Simulation summary

crystal  case  theory  remark  result
amorphous phase of In-Ga-Zn-O with 3:1:1 cation stoichiometry  O atom (bonded to 2 In, 1 Ga and 1 Zn at 1.87 to 2.40 Å), defect-free quenched configuration #1  HSE06 on r2SCAN geometries  such values missed their lab check; a learned potential made the glass  quadrupole coupling C_Q of ¹⁷O -3.15 MHz
amorphous phase of In-Ga-Zn-O with 2:1:1 cation stoichiometry  O atom (bonded to 4 In; 3.45 Å from the defect) at interstitial H (charge -1; as a hydroxyl; nearest metals In at 2.8 Å, In at 2.8 Å, In at 2.9 Å, In at 3.0 Å and In at 3.1 Å)  HSE06 on r2SCAN geometries  such values missed their lab check; a learned potential made the glass; it may ionize in a larger cell; metals trap two of the electrons, and in HSE06 such forms are almost never as stable as charge +1; includes a lasting rearrangement of the glass  quadrupole coupling C_Q of ¹⁷O -2.12 MHz
amorphous phase of In-Ga-Zn-O with 5:1:6 cation stoichiometry  O atom (bonded to 4 In; 2.72 Å from the defect) at interstitial H (charge -1; as a hydroxyl; nearest metals Zn at 2.4 Å, In at 2.6 Å, In at 2.8 Å, In at 2.9 Å and In at 3.1 Å)  HSE06 on r2SCAN geometries  such values missed their lab check; a learned potential made the glass; metals trap two of the electrons, and in HSE06 such forms are almost never as stable as charge +1; includes a lasting rearrangement of the glass  quadrupole coupling C_Q of ¹⁷O 2.95 MHz
amorphous In-Ga-Zn oxide (In:Ga:Zn = 2:2:1)  O atom (bonded to 2 In and 1 Ga at 1.81 to 2.17 Å), defect-free, quenched sample 3  r2SCAN with semicore states  such values missed their lab check; a learned potential made the glass  quadrupole coupling C_Q of ¹⁷O 4.13 MHz
amorphous InGaZnO4 (cooled at 270 K/ps)  O atom (bonded to 3 In; 2.69 Å from the defect) at an O vacancy holding two H (charge 0; as two H on metals; the missing O was bonded to 2 In and 1 Ga; nearest metals Ga at 1.8 Å, In at 2.3 Å, Zn at 2.8 Å, In at 2.9 Å and Zn at 3.5 Å)  LAK on r2SCAN geometries  such values missed their lab check; a learned potential made the glass; includes a lasting rearrangement of the glass  quadrupole coupling C_Q of ¹⁷O 5.21 MHz
amorphous In-Ga-Zn oxide (In:Ga:Zn = 2:3:1)  O atom (bonded to 2 In and 1 Ga; 3.30 Å from the defect) at an O vacancy (charge 0; the missing O was bonded to 1 In and 3 Ga; nearest metals In at 1.8 Å, Ga at 2.0 Å, Ga at 2.3 Å, Ga at 2.3 Å and Zn at 3.5 Å)  HSE06 on r2SCAN geometries  such values missed their lab check; a learned potential made the glass  quadrupole coupling C_Q of ¹⁷O 5.52 MHz
amorphous phase of In-Ga-Zn-O with 3:1:2 cation stoichiometry  O atom (bonded to 2 In and 1 Ga at 1.84 to 2.16 Å), defect-free quenched configuration #4  r²SCAN  such values missed their lab check; a learned potential made the glass  quadrupole coupling C_Q of ¹⁷O 6.13 MHz; field-gradient asymmetry η 0.38
amorphous phase of In-Ga-Zn-O with 2:1:2 cation stoichiometry  O atom (bonded to 1 In and 3 Zn; 3.06 Å from the defect) at an O vacancy (charge +2; the missing O was bonded to 2 In and 2 Zn; nearest metals Zn at 1.8 Å, In at 2.3 Å, Zn at 2.9 Å, In at 2.9 Å and Zn at 3.2 Å)  r²SCAN  such values missed their lab check; a learned potential made the glass  quadrupole coupling C_Q of ¹⁷O -2.81 MHz; field-gradient asymmetry η 0.33